Computed values

With HSE06 hybrid DFT, we obtain for Rh2Se3 in R-3c a calculated least direct gap of 0.65 eV, a calculated band gap with spin-orbit coupling of 0.24 eV and a calculated least direct gap with spin-orbit coupling of 0.58 eV. With r2SCAN+rVV10, we obtain for C6H14O9 in C2/c, monoclinic a calculated least direct gap of 5.31 eV. With r2SCAN+U, we obtain for Ca2CrRuO6 in P21/c, monoclinic a calculated least direct gap of 0.93 eV. Calculations on CaTa2O6 in C2/m with HSE06 hybrid DFT yield a calculated least direct gap of 5.87 eV, a calculated band gap with spin-orbit coupling of 5.86 eV and a calculated least direct gap with spin-orbit coupling of 5.86 eV. Experimentally, CaTa2O6 (phase not stated) has a band gap of 4.0 eV.